Calculated properties

compound & system & functional & remark & result \\
\hline
Ir growth on Ir(111) by thermal ALD with alternating pulses of Ir(acac)3 and N$_{2}$O & doses: 10 Pa for 2 s then 100 Pa for 10 s, with 5 s purges, acac: acetylacetonate & a mean-field microkinetic model on optB88-vdW//rev-vdW-DF2 (worse than guessing on published processes) & this model missed its lab check; the model has no sink for the precursor's carbon, so any that stays limits growth; self-limited growth & net Ir growth per cycle (300 °C) 0.80 atoms/nm² \\
thermal ALD of IrSi on Si-terminated IrSi(011) (axes b < a < c) from Ir(acac)(CO)2, then SiH4, then H2 & doses: 10 Pa for 2 s then 100 Pa for 10 s then 100 Pa for 10 s, with 5 s purges, acac: acetylacetonate & a mean-field microkinetic model on r2SCAN+rVV10//rev-vdW-DF2 (worse than guessing on published processes) & this model missed its lab check; growth from the precursor alone may be false; the precursor already loosens a ligand as it lands; the model has no sink for the precursor's carbon, so any that stays limits growth; saturation is unsure, as dense layers rebuild the surface; no growth of IrSi, with solid SiO2 favoured; that may be false, as this functional puts deposition too far uphill; not yet steady & net Ir growth per cycle (100 °C) 0.00 atoms/nm²; net Si growth per cycle (100 °C) 0.00 atoms/nm² \\